Simulation summary

PBE0@PBE gives ordered Mg0.5Cd0.5Se (space group P3m1, trigonal) a calculated band gap of 2.9 eV.
HSE06@PBE predicts that a nanosheet of Br2Pb (isotropic in-plane strain of +1.2%) has a calculated band gap of 3.5 eV.
r2SCAN0 predicts that Sc2LuAlO6 (space group P-6m2) (at 3 GPa) has a calculated band gap of 6.4 eV.
PW91 predicts that Fe4SnW2Zn (space group R-3m, rhombohedral) (NSP calculation) has a calculated band gap of 0.0 eV.
PBE+D3(BJ) gives InTe4V (space group P-6m2, hexagonal) (magnetic moments reversed on every other (10-10) plane) a calculated band gap of 0.0 eV.
DFT-LDA predicts that Ge2MgO5Sn (space group P3m1, trigonal) (remark: doubtful: the gap is so narrow that the bands may be crossed or inverted) has a calculated band gap of 0.0 eV.
GGA-PBE predicts that C6Si5Sn (space group P3m1, trigonal) (+1.2% equibiaxial strain in (0001)) has a calculated band gap of 1.0 eV.
r²SCAN gives Ag3Cu3Sn2 (space group Pm) (-3% biaxial strain in the (001) plane) a calculated band gap of 0.0 eV.